Calculated properties

LDA gives a two-dimensional crystal of TlOCl (Pmmn, orthorhombic) (2 layers) a calculated smallest direct gap of 1.270 eV.

GGA-PBEsol predicts that AgZn2GaO4 (I-42m, tetragonal) has a volume of 13 Å³ per atom.

SCAN gives Ca2Al3GaB4O14 (R3, rhombohedral) a calculated band gap of 5.1 eV.

r²SCAN predicts that W substituting for Mo in Ba2CoMoO6 (Fm-3m) (1 in 4) (remark: doubtful: the cells may differ in a second way, such as a distortion that only some of them made, so their differences needn't come from the stated change) has a density of states within about 0.4 eV of the Fermi level of 0.225 states/eV per atom and a spin polarisation near the Fermi level of -98.55 %.

LDA predicts that Pt4Zn2CdAl (Amm2, orthorhombic) (remark: doubtful) has a density of states within about 0.4 eV of the Fermi level of 0.240 states/eV per atom.

r²SCAN predicts that Fe incorporated on the Ru sublattice in Ta2RuPt (I4/mmm, tetragonal) (1 in 8) has a lattice constant a of 4.061 Å, a lattice constant c of 7.681 Å, a mean distance from the doped site to its 12 nearest neighbours of 2.792 Å and a change in volume per atom of -0.571 %.

r²SCAN+SOC gives Zr incorporated on the Ta sublattice (13-fold site) in Ta3Mn (P4/mmm, tetragonal) (1 in 24) (remark: doubtful: it includes the strain energy of another functional's geometry) a substitution energy of 0.6 eV.

r²SCAN predicts that La substituting for Sr (next to 12 Al and 4 Sr) in Sr3CaAl8 (P3m1) (1 in 9) has a density of states within about 0.4 eV of the Fermi level of 0.457 states/eV per atom.

r²SCAN gives Mg2ZnCdSSe3 (Cm, monoclinic) a mean electron effective mass of 0.17 electron masses.

r²SCAN predicts that Si6Ge5S (Pm, monoclinic) (middle pair) has a shortest distance between the two S atoms of 3.909 Å.

PBEsol+DMFT predicts that Rh incorporated on the W sublattice in 2H-WSe2 (12.5% Rh) has a largest lasting moment of a d shell in the paramagnet of 0.119 μB and a largest instantaneous moment of a d shell of 1.287 μB.

rMS-RPBEl predicts that ZrFe4Ge2 (P42/mnm, tetragonal) has a calculated band gap of 0.0 eV.